Mg2AsI (R3m), +3% biaxial strain in the (0001) plane; DFT (LDA); lowest zone-centre optic mode frequency (negative when imaginary) 40.17 1/cm